First-principles data

Crystal & Space group & Theory & ρ [g/cm³] & Energy relative to competing phases [meV atom⁻¹] & measured \\
\hline
cubic samarium nitride & Fm$\bar{3}$m & r²SCAN & 8.42 & -287 & density 8.5 g/cm³ (cubic, theoretical (fully dense) density) \\